DFT results

formula  space group  case  theory  remark  result
silicon (001)-2x1 passivated with hydrogen except at the sites involved  -  reaction GeH3Cl(g) → GeH3* + Cl* (dissociative adsorption) at the two atoms of one dimer (bare Si and bare Si), 2.36 nm² cell  r²SCAN+rVV10  -  zero-point correction to the activation barrier (from the adsorbed state) -0.01 eV; zero-point correction to the transition-state energy (relative to the separated reactants) 0.01 eV; zero-point correction to the adsorption energy before reaction 0.02 eV; zero-point correction to the reaction energy (from the separated reactants to the product) 0.02 eV
L21 Au2ZrIn  -  -  r²SCAN + Boltzmann transport with electron-phonon scattering  this method missed its lab check  phonon-limited resistivity at 295 K 24.4 μΩ cm; electron mean free path at 295 K, as ρλ over the phonon-limited resistivity 5.96 nm
adsorbed cyclo-CCCH2CHCHCHCH2CH on the (111) surface of rhodium  -  -  RPBE//rev-vdW-DF2  the same calculation in rev-vdW-DF2 missed its lab check  formation energy (against CH4(g) and H2(g)) 10.18 eV
Ir  Fm-3m  free-standing 0.95 nm thick (110) film, 7 atomic layers  r²SCAN  this method missed its lab check on elements' work functions  work function 5.05 eV
bare TiN(100) vs. a-SiO2, σ(OH) = 4.1 nm⁻²  -  initial uptake of (1-ethyl-1,4-cyclohexadiene)(ethylbenzene)ruthenium after the inhibitor acetylacetone (enol) (100 Pa; a layer with a one-molecule gap in each cell wherever it stays), precursor at 10 Pa  transition-state theory on optB88-vdW//r²SCAN+rVV10 (no better than guessing on published processes)  r2SCAN+rVV10 missed its lab check on sticking probabilities; first steps on ideal surfaces, not a film's selectivity; one patch of a glass that a learned potential made; the reference surface relaxed to a lower form; the slab has a lower form; this approach missed its lab check on selectivity; uptake on SiO2 is rough; uptake on TiN(100) is rough  log10 of the uptake rate on TiN(100) over that on SiO2 (150 °C) -21.4
gas-phase reaction SnH3(tBu) → SnH2 + isobutane  -  -  PBE0-D3(BJ)  not checked against measurements  activation enthalpy at 298 K (one step) 208.6 kJ/mol; activation entropy at 298 K and 1 bar (one step) 12 J/(mol K)
bare Mo(110)  -  band of the S-C stretch of CH2 bonded to C and S (mixed with the skeletal bend at Mo bonded to 10 Mo and S; one mode per cell) at the reacting site after the step EtSH → SEt* + H* (EtSH dissociates at a bond to H), 1.1 nm² cell  rev-vdW-DF2  not checked against measurements; the product may have lower forms  infrared intensity (per cell, field normal to the surface) 0.4 km/mol
SiHCl2 adsorbed on the Cu(111) surface  -  -  rev-vdW-DF2  this method missed its lab check  formation energy (against HCl(g), SiH4(g) and H2(g)) -2.23 eV